When the gas-phase ligand exchange IrCp(CO)2 + AlCl3 → IrCl(CO)2 + AlCpCl2 is calculated with ωB97X-D3(BJ), the Ir–C bond distance (reacting bond, first reactant) is 2.24 Å, the Mayer bond order of the reacting Ir-C bond in the first reactant is 1.81, the q(Ir) (Hirshfeld, reactant 1) is 0.04 e, the d(Al–Cl) of the reacting bond in the second reactant is 2.07 Å, the Al–Cl Mayer bond order in the second reactant (reacting bond) is 1.27 and the Hirshfeld charge on Al in the second reactant is 0.54 e.

When interstitial oxygen in amorphous indium gallium zinc oxide (In:Ga:Zn = 5:1:6) (at a site where it rests at charge 0 as a peroxide ion, with O bonded to Zn at 2.15 Å, In at 2.26 Å, Zn at 2.45 Å, and O bonded to Zn at 2.01 Å, In at 2.23 Å, Ga at 2.32 Å, Fermi level at the conduction band minimum, against ½O2) is calculated with DD-PBE0 (remark: a learned potential made the glass; not checked against measurements, and a related check on crystals missed; a single hole may be bound too weakly; one site in one model; includes a lasting rearrangement of the glass), the formation energy in charge state -1 is 0.70 eV.

We ran HSE06 hybrid DFT on the N_O–N_O complex in cubic In2O3 (charge +1, spin 1/2, about C2 symmetry, nucleus: N with 1 N at 1.40 Å and 3 In at 2.22 to 2.30 Å, part of the defect and with the most spin, mean of 2 alike) and found that its ¹⁴N HFC principal value A_ii (lowest in magnitude) is -3.84 MHz, its ¹⁴N HFC principal value A_ii (second largest in magnitude) is -5.93 MHz, its largest-magnitude principal value of the ¹⁴N hyperfine tensor is 63.8 MHz and its core polarisation term of the ¹⁴N isotropic HFCC is -23.3 MHz.

We ran r²SCAN+rVV10 on wurtzite ZnO doped with 8.33% Be on the cation sites ((0001) film, -3% biaxial strain, one Zn44Be4O48 SQS) (remark: not checked against measurements) and found that its a-axis lattice constant is 3.083 Å and its cell length c is 5.272 Å.

When Ag on Zr's site in monoclinic ZrO2 [P21/c] (in its lowest form at each charge) is calculated with r2SCAN meta-GGA (remark: not checked against measurements), the P_min (q = -1, E_F at VBM), lowest principal value of the elastic dipole tensor P_ij (P > 0 for expansion) is -0.7 eV, the intermediate principal value of the elastic dipole tensor (positive = expansive) for charge state -1, Fermi level at the VBM is 3.7 eV and the highest elastic dipole principal value for the defect with charge -1, Fermi level at the top of the valence band (expansion positive) is 9.7 eV.

We ran r2SCAN meta-GGA on an O atom (bonded to 1 Ga and 2 Zn; to 1 Ga and 3 Zn without the defect; 3.01 Å from the defect) at interstitial H (charge -1; as a hydroxyl; nearest metals Zn at 2.5 Å, Zn at 2.6 Å, In at 2.7 Å, Ga at 3.0 Å and Zn at 3.0 Å) in amorphous multicomponent oxide with In, Ga and Zn cations in a mole ratio of 1:3:6 (remark: not checked against measurements; a learned potential made the glass; it may ionize in a larger cell; metals trap two of the electrons, and in HSE06 such forms are almost never as stable as charge +1; includes a lasting rearrangement of the glass; without the cell's charged background, about 0.2 eV higher per unit of positive charge; with the core hole its sign may differ) and found that its initial-state contribution to the O 1s binding energy shift from the average over O atoms in the defect-free film is -0.56 eV and its initial-state contribution to the O 1s binding energy shift, referenced to the same atom with no defect present is -0.70 eV.

When Cu_Ge in Ge (total magnetic moment 1 μB for q = 0 and 2 μB for q = -1) is calculated with r2SCAN meta-GGA (remark: the spin is unsure; depends on the cell's size), the total mass-weighted distortion ΔQ (0/-1) is 1.21 amu^½ Å and the max. atomic displacement, 0/-1 is 0.04 Å.

When a C atom (bonded to H and 2 C, and to 2 Mo of the surface; one of 2 alike) of intact adsorbed (2,4-dimethylpentadienyl)(ethylcyclopentadienyl)ruthenium on bare Mo(110) (coverage 0.89 per nm²) is calculated with r²SCAN+rVV10 (remark: partly dissociated, with a bond stretched by over 18%), the internuclear distance of the carbon-hydrogen bond is 1.13 Å, the length of the shortest carbon–carbon bond is 1.49 Å, the longest C–C bond is 1.52 Å, the shortest C(adsorbate)–Mo(surface) bond length is 2.27 Å, the longest adsorbate–surface C–Mo bond is 2.45 Å and the vertical distance above the highest heavy atom of the adsorbate-free surface is 1.9 Å.

We ran r2SCAN meta-GGA on the Σ39 (111) twist grain boundary in fcc Ir and found that its d_min(Ir-Ir) is 2.54 Å.

We ran rev-vdW-DF2 on the surface step RhCl(PF3)2* + AlI3* → Rh(PF3)2* + AlClI3* on the Al/Rh-terminated (110) face of RhAl (remark: this method missed its lab check; only an estimate, as no saddle converged; further bonds break past the saddle) and found that its ΔE‡ from the separately adsorbed reactants is 0.33 eV.

When V_O–H complex near the a-HfO2/a-InGaZn4O7 interface (5.4 angstroms inside the HfO2 (amorphous) from interface 1) is calculated with HSE06 hybrid DFT (remark: one site in one model), the total spin moment in charge state +1 is 0.00 Bohr magnetons, the nearest-neighbor distance of the H atom, to Hf, charge state +1 is 2.115 Å and the IAO atomic charge of H for the defect in charge state +1 is -0.35 e.

We ran HSE06 on r²SCAN+rVV10 geometries on polar orthorhombic (Pca21) Hf0.5Zr0.5O2 with Ca on 3.12% of the cation sites and compensating vacancies on 1.56% of the O sites (epitaxially strained to the (001) plane of the polar phase at -1% biaxial strain, in its own lowest-energy orientation, single Zr16Hf15CaO63 SQS) (remark: not checked against measurements) and found that its theoretical band-gap energy (counting any defect levels) is 5.14 eV.

When an O atom (bonded to 1 In and 3 Zn; 3.08 Å from the defect) at an O vacancy holding one H (charge +1; as H on metal; the missing O was bonded to 1 In and 2 Ga; nearest metals Ga at 1.8 Å, Ga at 2.0 Å, In at 2.5 Å, In at 3.2 Å and Zn at 3.2 Å) in amorphous InGaZnO4 generated with a cooling rate of 270 K/ps is calculated with LAK on r²SCAN geometries (remark: such values missed their lab check; a learned potential made the glass; includes a lasting rearrangement of the glass), the ¹⁷O C_Q is 3.92 MHz.

When the gas-phase dissociative electron attachment e⁻ + ScMe2 → ScMe⁻ + CH3 is calculated with ωB97M-V//ωB97X-D3(BJ) (remark: not checked against measurements), the thermochemical threshold at 0 K is 1.97 eV.

We ran PBE0-D3(BJ)/SMD//B3LYP-D4 on the aqueous cleavage of the Sc-O bond of Sc(OH)F(H2O)-OSc(OH)2(H2O) (a cluster model of Sc2O3) by HF with H3O⁺ (3 further explicit waters, etchant at 1 mol/L, its parts already together, a path on which the metal first binds the new group) (remark: this method missed its lab check; the change with temperature is unreliable; the metal has fewer neighbors than in many solids, so may react far more easily than its film; the metal may hold too few waters; ωB97M-V's barriers on metals are below measured ones; forms with a further bridge, which can be much lower, were left out) and found that its log10 of the Eyring rate constant per bond (s⁻¹) at 80 °C and 1 M preassociated etchant is 6.6.

When gaseous GaHF⁻ (singlet, anion of: fluorohydridogallium) is calculated with ωB97X-D3(BJ), the r(Ga-H) is 1.734 Å, the r(Ga-F) is 1.884 Å and the F–Ga–H valence angle is 95 °.